First-principles data

- rhombohedral TlYS$_2$ (R$\bar{3}$m): DFT-HSE06 Young's modulus of elasticity 70 GPa, shear modulus G 28 GPa, bulk modulus B 48 GPa